First-principles data

We ran r²SCAN on HSE06 geometries on a substitutional phosphorus impurity at the oxygen site (P_O) in α-Al2O3 (charge 0, spin 1/2, about C2 symmetry, nucleus: O with 4 Al at 1.87 to 1.98 Å, 2.76 Å from the atom with the most spin, mean of 2 alike) and found that its quadrupole coupling eQVzz/h of ¹⁷O is 1.98 MHz and its net spin on the atom (in its Voronoi cell) is 0.067 electrons. When the complex formed by the oxygen self-interstitial and the oxygen self-interstitial (O_i–O_i) in alpha-quartz SiO2 in P3221 (charge -1, spin 1/2, about C1 symmetry, nucleus: O with 2 Si at 1.61 to 1.64 Å, 2.42 Å from the atom with the most spin) is calculated with r²SCAN on HSE06 geometries, the quadrupole coupling eQVzz/h of ¹⁷O is -5.35 MHz and the net spin on the atom (in its Voronoi cell) is 0.025 electrons. We ran r²SCAN on HSE06 geometries on the oxygen self-interstitial (O_i) in baddeleyite-type HfO2 (charge -1, spin 1/2, about C1 symmetry, nucleus: O with 3 Hf at 2.04 to 2.14 Å, 2.51 Å from the atom with the most spin) (remark: this charge is never the stable one) and found that its quadrupole coupling eQVzz/h of ¹⁷O is 0.82 MHz and its net spin on the atom (in its Voronoi cell) is 0.039 electrons. We ran r²SCAN on HSE06 geometries on F on O's site next to a vacancy of In in bixbyite In2O3 in Ia-3 (charge -1, spin 1/2, on the In site with 6 O at a mean 2.19 Å, about C1 symmetry, nucleus: O with 3 In at 2.17 to 2.28 Å, with the most spin) (remark: this charge is never the stable one) and found that its quadrupole coupling eQVzz/h of ¹⁷O is -11.4 MHz and its net spin on the atom (in its Voronoi cell) is 0.803 electrons. We ran r²SCAN on HSE06 geometries on the zirconium self-interstitial (Zr_i) in m-ZrO2 (charge +1, spin 1/2, about C1 symmetry, nucleus: O with 4 Zr at 2.13 to 2.26 Å, 4.7 Å from the atom with the most spin) and found that its quadrupole coupling eQVzz/h of ¹⁷O is -0.65 MHz and its net spin on the atom (in its Voronoi cell) is 0.016 electrons. We ran PBEsol on HSE06 geometries on the complex formed by a substitutional silicon impurity at the gallium site and the oxygen self-interstitial (Si_Ga–O_i) in beta-Ga2O3 in C2/m (charge 0, spin 1/2, on the Ga site with 4 O at a mean 1.84 Å, about C1 symmetry, nucleus: O with 1 Si at 1.76 Å, 2 Ga at 1.92 to 2.02 Å and 1 O at 2.01 Å, 2.01 Å from the atom with the most spin) (remark: this charge is never the stable one; the sign means little, as η is near 1) and found that its quadrupole coupling eQVzz/h of ¹⁷O is -2.12 MHz. We ran hybrid DFT (HSE06) on a substitutional silver impurity at the gallium site (Ag_Ga) in InGaZnO4 in P2/m (Ga and Zn ordered in rows, charge -1, spin 1/2, about Cs symmetry, nucleus: O with 1 Ga at 1.82 Å, 2 Zn at 1.92 to 2.13 Å and 1 Ag at 2.22 Å, 2.22 Å from the atom with the most spin, mean of 2 alike) (remark: the sign means little, as η is near 1) and found that its quadrupole coupling eQVzz/h of ¹⁷O is 3.04 MHz and its field-gradient asymmetry η is 0.96. When the complex formed by an oxygen monovacancy and interstitial hydrogen (V_O–H_i) in zircon-type HfSiO4 (charge -2, spin 1/2, about C1 symmetry, nucleus: O with 1 Si at 1.62 Å and 2 Hf at 2.17 to 2.19 Å, 3.7 Å from the atom with the most spin) is calculated with r²SCAN on HSE06 geometries, the quadrupole coupling eQVzz/h of ¹⁷O is -2.71 MHz and the net spin on the atom (in its Voronoi cell) is 0.043 electrons. When a substitutional magnesium impurity at the titanium site (Mg_Ti) in rutile TiO2 (charge -1, spin 1/2, about Cs symmetry, nucleus: O with 3 Ti at 1.94 to 1.98 Å, 2.69 Å from the atom with the most spin, mean of 2 alike) is calculated with r²SCAN on HSE06 geometries (remark: this charge is never the stable one), the quadrupole coupling eQVzz/h of ¹⁷O is 1.42 MHz and the net spin on the atom (in its Voronoi cell) is 0.029 electrons. We ran r²SCAN on HSE06 geometries on the complex formed by a substitutional germanium impurity at the silicon site and a substitutional oxygen impurity at the nitrogen site (Ge_Si–O_N) in beta-Si3N4 (charge 0, spin 1/2, on the N site with 3 Si at a mean 1.73 Å, about Cs symmetry, nucleus: O with 2 Si at 1.64 Å, part of the defect, 3.21 Å from the atom with the most spin) (remark: this charge is never the stable one) and found that its quadrupole coupling eQVzz/h of ¹⁷O is -5.50 MHz and its net spin on the atom (in its Voronoi cell) is 0.000 electrons. We ran r²SCAN on HSE06 geometries on interstitial hydrogen (H_i) in sinoite (Si2N2O) (charge 0, spin 1/2, about Cs symmetry, nucleus: O with 2 Si at 1.62 to 1.63 Å, 2.81 Å from the atom with the most spin) (remark: this charge is never the stable one) and found that its quadrupole coupling eQVzz/h of ¹⁷O is -5.16 MHz and its net spin on the atom (in its Voronoi cell) is 0.005 electrons. When a hafnium monovacancy (V_Hf) in ordered Hf0.5Zr0.5O2 in Pc (polar orthorhombic phase, Hf and Zr in alternate (001) planes, charge -3, spin 1/2, about C1 symmetry, nucleus: O with 1 Hf at 2.11 Å, 1 Zr at 2.14 Å and 1 O at 2.20 Å, with the most spin) is calculated with r²SCAN on HSE06 geometries (remark: this charge is never the stable one), the quadrupole coupling eQVzz/h of ¹⁷O is -12.6 MHz and the net spin on the atom (in its Voronoi cell) is 0.769 electrons. We ran r²SCAN on HSE06 geometries on F on O's site next to a vacancy of Zn in wurtzite ZnO in P63mc (charge 0, spin 1/2, about C1 symmetry, nucleus: O with 4 Zn at 1.95 to 1.99 Å, 3.01 Å from the atom with the most spin) and found that its quadrupole coupling eQVzz/h of ¹⁷O is -0.65 MHz and its net spin on the atom (in its Voronoi cell) is 0.041 electrons.